Computed values

We ran r2SCAN+rVV10 on a Mo self-adatom on Mo(110) with 25 at.% Bi in the outermost layer (remark: the adatom is metastable, as it's lower once it enters or rearranges the surface; the adatom is partly embedded, or the surface buckles under it; the added element's arrangement is assumed) and found that its d(ad–Mo), shortest, most stable site is 2.44 Å, its vertical adatom height in the most favourable adsorption site, referenced to the clean surface's outermost atom is 0.84 Å, its Bader charge at the most stable site is -0.06 e and its absolute Hirshfeld spin moment of the adatom at its most stable site is 0.00 μ_B.